When a neutral Mg vacancy in MgZnO2 [P-4m2] (32-atom cell) is calculated with r²SCAN+D4, the net spin magnetisation per cell is 2 μB and the largest local magnetic moment (spin contribution) is 0.281 μB. We ran DFT-PBE on a neutral Y self-interstitial in hexagonal Y$_2$O$_3$ [P$\bar{3}$m1] (30-atom cell, Y-rich) (remark: doubtful: it includes the strain energy of another functional's geometry) and found that its E$_f$ is 6.56 eV.